First-principles data

Calculations on the reaction SiH3N(CH3)2* → N(CH3)2* + SiH3* on Si-terminated CoSi2(111) precovered with 4.0 (Cp) per nm² (1.49 nm² cell) with harmonic transition-state theory on rev-vdW-DF2 (remark: this method missed its lab check on clean surfaces' barriers; an adsorbed state may be short-lived; the layer has a lower arrangement that the search missed; the barrier may be too high, as the path starts above the reactants' lowest state; the barrier may be too low, as DFT didn't follow the whole path; may be too fast, as any rise to the separated fragments isn't counted) yield a log₁₀ of the forward rate constant k_f (s⁻¹) at 200 °C of -13.4, a log₁₀ of the forward rate constant k_f (s⁻¹) at 300 °C of -8.8 and a log₁₀ of the forward rate constant k_f (s⁻¹) at 400 °C of -5.6.
Calculations on the Ir(CH2CHCH2)2* + O* → Ir(CH2CHCH2)(CH2CHCH)* + OH* step on the (111) surface of Ir with harmonic transition-state theory on r²SCAN+rVV10//rev-vdW-DF2 (remark: the same calculation in rev-vdW-DF2 missed its lab check on barriers) yield a log10 of the forward rate constant in s⁻¹ at 200 °C, per site at unit coverages of 1.1, a log10 of the forward rate constant in s⁻¹ at 300 °C, per site at unit coverages of 3.2, a log10 of the forward rate constant in s⁻¹ at 400 °C, per site at unit coverages of 4.6 and a log10 of the reverse rate constant in s⁻¹ at 300 °C, per site at unit coverages of 1.5.
With harmonic transition-state theory on rev-vdW-DF2, we obtain for H2* → 2 H* on aluminum/cobalt-terminated CoAl(110) precovered with 7.7 chlorine atoms per square nanometre (slab area 0.91 × 10⁻¹⁴ cm² per cell) (remark: this method missed its lab check on clean surfaces' barriers; it may split as it lands; the program warned about an electronic state) a log₁₀ of the forward rate constant k_f (s⁻¹) at 200 °C of -2.3, a log₁₀ of the forward rate constant k_f (s⁻¹) at 300 °C of -0.3 and a log₁₀ of the forward rate constant k_f (s⁻¹) at 400 °C of 1.2.
Calculations on *CH3CH(CH3)CH3 → *CH3CH(CH2)CH3 + *H on the Al/Ru-terminated RuAl(110) facet with harmonic transition-state theory on rev-vdW-DF2 (remark: this method missed its lab check on barriers) yield a log₁₀ of the forward rate constant k_f (s⁻¹) at 200 °C of 6.7, a log₁₀ of the forward rate constant k_f (s⁻¹) at 300 °C of 7.7, a log₁₀ of the forward rate constant k_f (s⁻¹) at 400 °C of 8.4, a log10 of the reverse rate constant in s⁻¹ at 300 °C, per site at unit coverages of 6.2 and a log10 of the fraction of gas-phase collisions with the surface that lead to reaction at 300 °C of -2.9.
Calculations on MoO2Br2* → MoOBr2* + O* on Mo(321) precovered with 10.8 H/nm² (slab area 1.11 × 10⁻¹⁴ cm² per cell) with harmonic transition-state theory on r²SCAN+rVV10//rev-vdW-DF2 (remark: the same calculation in rev-vdW-DF2 missed its lab check on clean surfaces' barriers; it may split as it lands; a ligand has nearly left the adsorbed molecule; may be too fast, as any rise to the separated fragments isn't counted; further bonds break past the saddle) yield a log₁₀ of the forward rate constant k_f (s⁻¹) at 200 °C of 6.8, a log₁₀ of the forward rate constant k_f (s⁻¹) at 300 °C of 7.9 and a log₁₀ of the forward rate constant k_f (s⁻¹) at 400 °C of 8.6.
Calculations on the reaction SiH3N(CH3)2* → N(CH3)2* + SiH3* on Ru/Si-terminated CsCl-type RuSi(110) precovered with 2.1 tmm per nm² (0.97 nm² cell, tmm: trimethylenemethane) with harmonic transition-state theory on r²SCAN+rVV10//rev-vdW-DF2 (remark: the same calculation in rev-vdW-DF2 missed its lab check on clean surfaces' barriers; an adsorbed state may be short-lived; it may split as it lands; the layer rearranges into a higher form than its reference, and a lower one may exist; only an estimate, as no saddle converged; may be too fast, as any rise to the separated fragments isn't counted) yield a log₁₀ of the forward rate constant k_f (s⁻¹) at 200 °C of -6.4, a log₁₀ of the forward rate constant k_f (s⁻¹) at 300 °C of -3.1 and a log₁₀ of the forward rate constant k_f (s⁻¹) at 400 °C of -0.8.
With harmonic transition-state theory on r²SCAN+rVV10//rev-vdW-DF2, we obtain for the reaction Rh(acac)(cod)* → Rh(cod)* + acac* on Rh(211) precovered with 7.9 NH per nm² (1.78 nm² cell, acac: acetylacetonate, cod: 1,5-cyclooctadiene) (remark: the same calculation in rev-vdW-DF2 missed its lab check on clean surfaces' barriers; the slab's lower magnetic state isn't used; may be too fast, as any rise to the separated fragments isn't counted) a log₁₀ of the forward rate constant k_f (s⁻¹) at 200 °C of 3.2, a log₁₀ of the forward rate constant k_f (s⁻¹) at 300 °C of 4.9 and a log₁₀ of the forward rate constant k_f (s⁻¹) at 400 °C of 6.1.
With harmonic transition-state theory on rev-vdW-DF2, we obtain for the reaction Hf(CH3O)(CH3)* → Hf(CH3O)* + CH3* on Si-terminated HfSi(210) (axes b < c < a) (remark: this method missed its lab check on barriers) a log₁₀ of the forward rate constant k_f (s⁻¹) at 200 °C of -3.1, a log₁₀ of the forward rate constant k_f (s⁻¹) at 300 °C of -0.3, a log₁₀ of the forward rate constant k_f (s⁻¹) at 400 °C of 1.6 and a log10 of the reverse rate constant in s⁻¹ at 300 °C, per site at unit coverages of 9.8.
Calculations on the reaction Si2H6* → 2 SiH3* on Ni/Si-terminated NiSi(010) (axes b < a < c) with harmonic transition-state theory on rev-vdW-DF2 (remark: this method missed its lab check on barriers; an adsorbate has partly split) yield a log₁₀ of the forward rate constant k_f (s⁻¹) at 200 °C of 8.4, a log₁₀ of the forward rate constant k_f (s⁻¹) at 300 °C of 9.2 and a log₁₀ of the forward rate constant k_f (s⁻¹) at 400 °C of 9.8.
Calculations on the reaction CoCp(CO)2* → Co(CO)2* + (Cp)* on Co/Si-terminated CoSi(100) precovered with 5.1 CH3 per nm² (slab area 1.56 × 10⁻¹⁴ cm² per cell) with harmonic transition-state theory on optB88-vdW//rev-vdW-DF2 (remark: the same calculation in rev-vdW-DF2 missed its lab check on clean surfaces' barriers; DFT didn't follow the whole path; may be too fast, as any rise to the separated fragments isn't counted) yield a log₁₀ of the forward rate constant k_f (s⁻¹) at 200 °C of 1.2, a log₁₀ of the forward rate constant k_f (s⁻¹) at 300 °C of 3.4, a log₁₀ of the forward rate constant k_f (s⁻¹) at 400 °C of 4.9 and a log10 of the reactive sticking coefficient at 300 °C, neglecting site blocking by the layer of 0.0.
With harmonic transition-state theory on optB88-vdW//rev-vdW-DF2, we obtain for the surface step RuCl4* + Si* → RuCl3* + SiCl* on an Ru(0001) slab carrying 11.8 preadsorbed Si atoms per nm² (slab area 1.02 × 10⁻¹⁴ cm² per cell) (remark: the same calculation in rev-vdW-DF2 missed its lab check on clean surfaces' barriers; it may split as it lands; the layer has a lower arrangement that the search missed; the barrier may be too high, as the path starts above the reactants' lowest state; the surface itself rearranges; a lower path, on which other bonds change too, may exist; only an estimate, as no saddle converged; may be too fast, as any rise to the separated fragments isn't counted) a log10 of the forward rate constant in s⁻¹ at 200 °C, per site at unit coverages of -2.4, a log10 of the forward rate constant in s⁻¹ at 300 °C, per site at unit coverages of 0.4 and a log10 of the forward rate constant in s⁻¹ at 400 °C, per site at unit coverages of 2.4.
With harmonic transition-state theory on r²SCAN+rVV10//rev-vdW-DF2, we obtain for the reaction Al(iPr-amd)(C2H5)2* → Al(C2H5)2* + iPr-amd* on Al/Cu-terminated η2-CuAl(001) (axes b < c < a) (iPr-amd: N,N'-diisopropylacetamidinate) (remark: the same calculation in rev-vdW-DF2 missed its lab check on barriers) a log₁₀ of the forward rate constant k_f (s⁻¹) at 200 °C of 13.0, a log₁₀ of the forward rate constant k_f (s⁻¹) at 300 °C of 13.1, a log₁₀ of the forward rate constant k_f (s⁻¹) at 400 °C of 13.1, a log10 of the reverse rate constant in s⁻¹ at 300 °C, per site at unit coverages of 4.7 and a log10 of the fraction of gas-phase collisions with the surface that lead to reaction at 300 °C of 0.0.
Calculations on the reaction RhF6* → RhF5* + F* on Si-terminated MnP-type RhSi(011) (axes b < a < c) precovered with 20.2 Rh per nm² (1.58 nm² cell) with harmonic transition-state theory on optB88-vdW//rev-vdW-DF2 (remark: the same calculation in rev-vdW-DF2 missed its lab check on clean surfaces' barriers; an adsorbed state may be short-lived; may be too fast, as any rise to the separated fragments isn't counted) yield a log₁₀ of the forward rate constant k_f (s⁻¹) at 200 °C of 9.2, a log₁₀ of the forward rate constant k_f (s⁻¹) at 300 °C of 9.8 and a log₁₀ of the forward rate constant k_f (s⁻¹) at 400 °C of 10.3.
With harmonic transition-state theory on r²SCAN+rVV10//rev-vdW-DF2, we obtain for the reaction Mo((CH3)3CN)2(N(CH3)2)2* → Mo((CH3)3CN)2(CH3NCH2)(N(CH3)2)* + H* on Si-terminated tetragonal MoSi2(112) precovered with 1.8 (CH3)3CN per nm² (slab area 1.65 × 10⁻¹⁴ cm² per cell) (remark: the same calculation in rev-vdW-DF2 missed its lab check on clean surfaces' barriers; the surface itself rearranges; the barrier may be far too high, as the path may not begin at the reactant's lowest pose; only an estimate, as no saddle converged; may be too fast, as any rise to the separated fragments isn't counted) a log₁₀ of the forward rate constant k_f (s⁻¹) at 200 °C of 5.0, a log₁₀ of the forward rate constant k_f (s⁻¹) at 300 °C of 6.4 and a log₁₀ of the forward rate constant k_f (s⁻¹) at 400 °C of 7.5.
Calculations on the decomposition of surface-bound CH2CCH2O to surface-bound CHCCH2O and hydrogen adatom on Co(0001) with harmonic transition-state theory on optB88-vdW//rev-vdW-DF2 (remark: the same calculation in rev-vdW-DF2 missed its lab check on barriers) yield a log₁₀ of the forward rate constant k_f (s⁻¹) at 200 °C of 10.0, a log₁₀ of the forward rate constant k_f (s⁻¹) at 300 °C of 10.5, a log₁₀ of the forward rate constant k_f (s⁻¹) at 400 °C of 10.8 and a log10 of the reverse rate constant in s⁻¹ at 300 °C, per site at unit coverages of 5.2.
Calculations on AlH3(N(CH3)3)* decomposition to AlH3* and N(CH3)3* on the aluminum-terminated (10-11) surface of Ni2Al3 with harmonic transition-state theory on r²SCAN+rVV10//rev-vdW-DF2 (remark: the same calculation in rev-vdW-DF2 missed its lab check on barriers; the barrier may be too low, as DFT didn't follow the whole path) yield a log₁₀ of the forward rate constant k_f (s⁻¹) at 200 °C of 1.8, a log₁₀ of the forward rate constant k_f (s⁻¹) at 300 °C of 3.9, a log₁₀ of the forward rate constant k_f (s⁻¹) at 400 °C of 5.4, a log10 of the reverse rate constant in s⁻¹ at 300 °C, per site at unit coverages of 4.6 and a log10 of the fraction of gas-phase collisions with the surface that lead to reaction at 300 °C of 0.0.